First-principles data

[harmonic transition-state theory on rev-vdW-DF2] reaction Ru(C2H5)Cp(CO)2* → Ru(C2H4)Cp(CO)2* + H* on Ru(0001) (remark: this method missed its lab check on barriers): log10(kf/s⁻¹) at 200 °C = 7.1, log10(kf/s⁻¹) at 300 °C = 8.1, log10(kf/s⁻¹) at 400 °C = 8.8, log10 of the reverse reaction rate per site in s⁻¹ at unit coverages and 300 °C = -6.8, base-10 logarithm of the reactive sticking coefficient at 300 °C = 0.0
[harmonic transition-state theory on RPBE//rev-vdW-DF2] CH₂C(O)O* → CHC(O)O* + H* on Mo(321): log10(kf/s⁻¹) at 200 °C = 7.8, log10(kf/s⁻¹) at 300 °C = 8.8, log10(kf/s⁻¹) at 400 °C = 9.5, log10 of the reverse reaction rate per site in s⁻¹ at unit coverages and 300 °C = 4.0